Er5S7 (C2/m): theory against experiment

### Density
| source | value | notes |
|---|---|---|
| r2SCAN meta-GGA | 6.66 g/cm³ | calculated |
| measured | 6.71 g/cm³ | x-ray |